Calculated properties

fluorine interstitial in the subsurface region of W(100), F areal density 1.2 nm⁻², energetically preferred site in the top 2.15 Å of the solid / r2SCAN+rVV10 on rescaled rev-vdW-DF2 geometries (remark: the same calculation in rev-vdW-DF2 missed its lab check on pure metals) / solution energy E_sol of F relative to HF(g) − ½ H2(g) (E_sol < 0 exothermic): 4.85 eV / energy relative to adsorbed F: 6.75 eV